{"formula": "V3Mn5Si16", "sg": "P21/m", "xc": "r²SCAN", "density [g/cm³]": 5.17, "energy above competing phases [meV/atom]": 36, "cohesive energy [eV/atom]": 4.65, "states at Fermi level [per eV per atom]": 0.14}
{"formula": "PbNi₃₇O₃₈", "sg": "R-3, No. 148", "xc": "r2SCAN+U", "density [g/cm³]": 6.97, "energy above competing phases [meV/atom]": 41}